Simulation summary

compound  space group  method  net magnetic moment μ [μB per atom]
monoclinic CsMnPO3F3  No. 4  r²SCAN+U  0.00
CsCeZnTe3  Cmcm  r²SCAN+rVV10  0.00
orthorhombic Ag3PtF8  No. 21  DFT-r2SCAN  0.08
tetragonal CoNi4Zn5  No. 123  DFT-r2SCAN  0.14
tetragonal Pd6AgAu  No. 123  DFT-r2SCAN  0.12
LiAg3Ru2O6  C2/m  DFT-r2SCAN  0.33
monoclinic Cu3Mn(PO4)4  No. 6  r²SCAN+U  0.17
cubic KPu4Cl12  No. 204  r²SCAN+rVV10  1.24
CoPO4  P21/c  r²SCAN+U  0.00
triclinic C10H12Cl2CuN4O2  No. 2  r²SCAN+rVV10  0.00
Fe2OBr2  Fddd  r²SCAN+U  0.00
MgFeRh4Zn2  P4/mmm  DFT-r2SCAN  0.00
Ba3In2PuO9  P-3m1  r²SCAN+U  0.00
tetragonal Mn2As  No. 129  DFT-r2SCAN  0.00
monoclinic V3PtN  No. 12  DFT-r2SCAN  0.00
cubic Sr3AlO  No. 221  r²SCAN+rVV10  0.00